Computed values

bare TiN(100), bis(cyclopentadienyl)dihydridomolybdenum adsorbed on a full inhibitor layer of butanethiol (bound by BuSH → C4H9S* + ½ H2; 5.6 per nm²), 1.78 nm² cell by r2SCAN+rVV10 (remark: the reference layer relaxed to a lower form) -> shortest H(molecule)–H(inhibitor) distance 2.16 Å, precursor Mo height above the top non-hydrogen atom of the undisturbed layer 4.0 Å, adsorbate net charge from Bader analysis 0.02 e
bare Ru(0001), dicarbonyl(cyclopentadienyl)cobalt adsorbed on a full inhibitor layer of acetylacetone (enol) (bound by Hacac → C5H7O2* + ½ H2; 2.5 per nm²), 1.57 nm² cell by r2SCAN+rVV10 (remark: it binds more strongly between the inhibitors) -> shortest H(molecule)–H(inhibitor) distance 2.19 Å, precursor Co height above the top non-hydrogen atom of the undisturbed layer -0.1 Å, adsorbate net charge from Bader analysis -0.01 e
bare W(110), (cyclopentadienyl)tris(dimethylamido)hafnium adsorbed on a full inhibitor layer of acetic acid (bound by AcOH → C2H3O2* + ½ H2; 7.4 per nm²), 1.48 nm² cell by r2SCAN+rVV10 -> shortest H(molecule)–H(inhibitor) distance 2.19 Å, precursor Hf height above the top non-hydrogen atom of the undisturbed layer 4.4 Å, adsorbate net charge from Bader analysis 0.00 e
amorphous HfO2 surface with an OH density of 6.7 nm⁻², (cyclopentadienyl)tris(dimethylamido)hafnium adsorbed on a full inhibitor layer of ethanol (bound by EtOH + OH* → C2H5O* + H2O; 5.9 per nm²), cell footprint 1.19 nm² by r2SCAN+rVV10 (remark: one patch of a glass that a learned potential made) -> shortest H(molecule)–H(inhibitor) distance 2.26 Å, precursor Hf height above the top non-hydrogen atom of the undisturbed layer 1.6 Å, adsorbate net charge from Bader analysis 0.02 e
bare Cu(111), tetrakis(ethylmethylamido)hafnium adsorbed on a full inhibitor layer of pyridine (bound by pyridine → C5H4N* + ½ H2; 4.7 per nm²), 1.48 nm² cell by r2SCAN+rVV10 -> shortest H(molecule)–H(inhibitor) distance 2.25 Å, precursor Hf height above the top non-hydrogen atom of the undisturbed layer 4.5 Å, adsorbate net charge from Bader analysis 0.00 e
Mo (110), bare, bis(ethylbenzene)molybdenum adsorbed on a full inhibitor layer of (dimethylamino)trimethylsilane (bound by SiMe3(NMe2) → SiC5H14N* + ½ H2; 2.0 per nm²), cell footprint 1.54 nm² by r2SCAN+rVV10 -> shortest H(molecule)–H(inhibitor) distance 2.06 Å, precursor Mo height above the top non-hydrogen atom of the undisturbed layer 2.7 Å, adsorbate net charge from Bader analysis 0.01 e
amorphous Al2O3 surface with an OH density of 7.2 nm⁻², tetrakis(dimethylamido)molybdenum adsorbed on a full inhibitor layer of acetylacetone (enol) (bound by Hacac + OH* → C5H7O2* + H2O; 3.6 per nm²), cell footprint 1.11 nm² by r2SCAN+rVV10 (remark: one patch of a glass that a learned potential made; the slab has a lower form) -> shortest H(molecule)–H(inhibitor) distance 2.20 Å, precursor Mo height above the top non-hydrogen atom of the undisturbed layer 3.1 Å, adsorbate net charge from Bader analysis 0.00 e
amorphous SiO2 with 4.1 OH per nm², (cyclopentadienyl)tris(dimethylamido)hafnium adsorbed on a full inhibitor layer of 2,2,6,6-tetramethyl-3,5-heptanedione (enol) (bound by Hthd + OH* → C11H19O2* + H2O; 1.4 per nm²), 1.45 nm² cell by r2SCAN+rVV10 (remark: one patch of a glass that a learned potential made; the reference layer relaxed to a lower form; the slab has a lower form) -> shortest H(molecule)–H(inhibitor) distance 2.17 Å, precursor Hf height above the top non-hydrogen atom of the undisturbed layer 0.0 Å, adsorbate net charge from Bader analysis 0.02 e